First-principles data

CsGdBeF6 in P21/m, No. 11 was studied in r²SCAN, where its Cs 5p PDOS per atom integrated over occupied states equals 5.9, its centroid of the occupied Cs 5p PDOS (E_VBM = 0) equals -4.06 eV, its Gd 5d PDOS per atom integrated over occupied states equals 0.9, its centroid of the occupied Gd 5d PDOS (E_VBM = 0) equals -2.28 eV, its Gd 4f PDOS per atom integrated over occupied states equals 7.0 and its centroid of the occupied Gd 4f PDOS (E_VBM = 0) equals -0.60 eV.

Co4As3S5 in R3 was studied in r²SCAN, where its total magnetic moment per atom equals 0.08 μ_B/atom.

La3PdPt2In3 in P-62m, No. 189 was studied in r²SCAN (remark: metallic, and in good metals electrons carry most of the heat), where its bulk-to-shear modulus ratio equals 2.78, its longitudinal sound velocity vL equals 3.69 km/s, its transverse sound velocity equals 1.82 km/s, its Debye velocity equals 2.04 km/s, its Debye temp. equals 210 K and its minimum lattice thermal conductivity κ_min equals 0.49 W m-1 K-1.

SrZnCmRuO6 in Pc, No. 7 was studied in r²SCAN, where its mh* along b equals 6.2 m0, its valence-band hole effective mass at an angle of 6° to c equals 9.0 m0 and its mh* (6° from a*) equals 22 m0.

Within r2SCAN+rVV10, BaSrSb4 in Pm is found to have a N(EF) of 0.060 per eV per atom.

Dy(HCO2)3 in R3m, No. 160 was studied in r2SCAN shifted to the HSE06 gap, where its ordinary refractive index at 589 nm equals 1.74 and its c-axis refractive index at 589 nm equals 1.71.

NbTe4 in P4/mcc, No. 124 was studied in r2SCAN+rVV10, where its interband ε2 at 3 eV equals 15 and its interband ε2 at 5 eV equals 8.7.

Mo3Al2GeSi3 in C2, No. 5 was studied in r²SCAN, where its C46 equals -3.9 GPa.

La2ZrIr4Ga3 in P-4m2 was studied in r²SCAN, where its NN Ir–Ga separation equals 2.49 Å, its NN Zr–Ir separation equals 2.66 Å and its NN La–Ga separation equals 3.24 Å.

C11H15N3O7 in P-1, No. 2 was studied in HSE06, where its calculated bandgap equals 3.12 eV.

Sr3Pd2Cu4 in C2/m, No. 12 was studied in r²SCAN, where its Bader partial charge averaged over Sr sites equals 1.37 e, its Bader partial charge averaged over Pd sites equals -1.05 e and its Bader partial charge averaged over Cu sites equals -0.50 e.

Within r²SCAN, Ca6MgZn5 in Cmmm is found to have a formation energy per atom of -0.19 eV/atom.